Calculated properties

We ran r2SCAN+rVV10 on a surface Al atom (bonded to 9 Al, and to N of the adsorbate; level with the adsorbate-free surface's top heavy atom; one of 3 alike) beside the adsorbed product of the step NH2* → NH* + H* (earlier: NH2 is adsorbed alone) on clean (111) surface of aluminum (surface coverage 0.91 nm⁻²) (remark: the product may have lower forms) and found that its shortest bond length Al-Al is 2.76 Å, its longest bond length Al-Al is 2.97 Å and its bond length Al-N (to the adsorbate) is 1.93 Å.